DFT results

1. Al–Ba pair (neutral atoms, isolated), lowest state found, E(AB) − E(A) − E(B): scalar-relativistic MP2 (remark: not checked against measurements; less sure, as one determinant describes the pair poorly) pair interaction energy at an interatomic distance of 0.45 Å 1784.0 eV
2. OH- and H-passivated Si(100)-(2×1) with one of each on every dimer and the OH groups lined up on a single side of the row, (dimethylamino)trimethylsilane adsorbed, 1.18 nm² supercell: transition-state theory on rev-vdW-DF2//r2SCAN+rVV10 (remark: not checked against measurements) Arrhenius E_des for intact molecular desorption at 250 °C 0.73 eV, log10 of the rate coefficient for molecular desorption in s⁻¹ at 150 °C 9.3, log10 of the rate coefficient for molecular desorption in s⁻¹ at 250 °C 10.9, log10 of the rate coefficient for molecular desorption in s⁻¹ at 350 °C 12.0, log10 of the rate coefficient for molecular desorption in s⁻¹ at 450 °C 12.8